Calculated properties

When the gas-phase reaction PtMe2(cod) → PtMe(cod) + Me (cod: 1,5-cyclooctadiene) is calculated with ωB97M(2)//PBE0-D3(BJ) (remark: not checked against measurements), the bond dissociation enthalpy at 298 K is 309.3 kJ mol⁻¹.

We ran ωB97M-V//PBE0-D3(BJ) on the gas-phase reaction BMe3(NMe3) → BMe3 + NMe3 (remark: this method missed its lab check) and found that its bond dissociation enthalpy at 298 K is 70.2 kJ mol⁻¹, its reaction Gibbs free energy at 298 K and 1 bar is 9 kJ mol⁻¹, its reaction Gibbs free energy at 500 K and 1 bar is -30 kJ mol⁻¹ and its reaction Gibbs free energy at 700 K and 1 bar is -67 kJ mol⁻¹.

When the gas-phase reaction ScCl2(OEt) → ScCl2 + OEt is calculated with r²SCAN-D4//PBE0-D3(BJ) (remark: not checked against measurements), the bond dissociation enthalpy at 298 K is 471.9 kJ mol⁻¹.

When the gas-phase reaction RhCl → Rh + Cl is calculated with CCSD(T)//PBE0-D3(BJ) (remark: not checked against measurements; spin-orbit coupling is treated only roughly; a ground state's spin is unsure; the program warned about an electronic state), the bond dissociation enthalpy at 298 K is 381.6 kJ mol⁻¹.

We ran ωB97M-V//PBE0-D3(BJ) on the gas-phase reaction InBr3(SMe2) → InBr3 + Me2S (remark: this method missed its lab check) and found that its bond dissociation enthalpy at 298 K is 103.4 kJ mol⁻¹, its reaction Gibbs free energy at 298 K and 1 bar is 57 kJ mol⁻¹, its reaction Gibbs free energy at 500 K and 1 bar is 24 kJ mol⁻¹ and its reaction Gibbs free energy at 700 K and 1 bar is -9 kJ mol⁻¹.

When the gas-phase reaction Ni(CO)3(NH3) → Ni(CO)3 + NH3 is calculated with CCSD(T)//PBE0-D3(BJ) (remark: the program warned about an electronic state), the bond dissociation enthalpy at 298 K is 74.4 kJ mol⁻¹.

We ran r²SCAN-D4//PBE0-D3(BJ) on the gas-phase reaction WOF4(OMe2) → WOF4 + Me2O (remark: this method missed its lab check) and found that its bond dissociation enthalpy at 298 K is 83.1 kJ mol⁻¹.

When the gas-phase reaction Hf(NCO)(OMe)3 → Hf(OMe)3 + NCO is calculated with r²SCAN-D4//PBE0-D3(BJ) (remark: not checked against measurements), the bond dissociation enthalpy at 298 K is 512.1 kJ mol⁻¹.

When the gas-phase reaction MoCl4 → MoCl3 + Cl is calculated with r²SCAN-D4//PBE0-D3(BJ), the bond dissociation enthalpy at 298 K is 355.9 kJ mol⁻¹.

When the gas-phase reaction SbF → Sb + F is calculated with ωB97M(2)//PBE0-D3(BJ), the bond dissociation enthalpy at 298 K is 400.7 kJ mol⁻¹.

When the gas-phase reaction Ag(OtBu) → Ag + OtBu is calculated with r²SCAN-D4//PBE0-D3(BJ) (remark: not checked against measurements), the bond dissociation enthalpy at 298 K is 183.2 kJ mol⁻¹.

When the gas-phase reaction NbI3 → NbI2 + I is calculated with r²SCAN-D4//PBE0-D3(BJ) (remark: not checked against measurements), the bond dissociation enthalpy at 298 K is 288.8 kJ mol⁻¹.